First-principles data

Formula	System	Functional	Remark	Result
HCl adsorbed on Si(111), with one F on each top Si atom	coverage 0.87 per nm², intact	ωB97M-V//r2SCAN+rVV10	not checked against measurements; an idealized termination	adsorption energy E_ads (negative = exothermic) -0.11 eV
trifluoroacetylacetone (enol) adsorbed on amorphous SiO2 with 4.1 OH per nm²	coverage 0.69 per nm², intact	rev-vdW-DF2//r2SCAN+rVV10	the same calculation in r2SCAN+rVV10 missed its lab check; one small patch, and a learned potential made the glass; the surface is metastable, as it has a lower form	adsorption energy E_ads (negative = exothermic) -0.91 eV
tBuCOOH adsorbed on Ru(0001), with a quarter layer of O in hcp hollows (2×2)	coverage 0.99 per nm², intact	vdW-DF2	not checked against measurements	adsorption energy E_ads (negative = exothermic) -1.13 eV
MgCp2 adsorbed on amorphous Al2O3 with 7.2 OH per nm²	coverage 0.90 per nm², intact	HSE06-D3//r2SCAN+rVV10	not checked against measurements; partly dissociated, with a bond stretched by over 18%; one small patch, and a learned potential made the glass; the surface is metastable, as it has a lower form; a bond of the surface opens	adsorption energy E_ads (negative = exothermic) -1.85 eV
BF3 adsorbate on chlorinated P2_1/c HfO2(-111), 2.3 terminal and 6.9 bridging Cl nm⁻²	coverage 0.76 per nm², intact	HSE06-D3//r2SCAN+rVV10	not checked against measurements	adsorption energy E_ads (negative = exothermic) -0.28 eV
MoOF2/Mo(321)	-	rev-vdW-DF2	this method missed its lab check; some starts fell apart, so it may be short-lived	E_ads (negative if bound) -5.50 eV; formation energy referenced to solid Mo and gas-phase HF, H2O and H2 -4.08 eV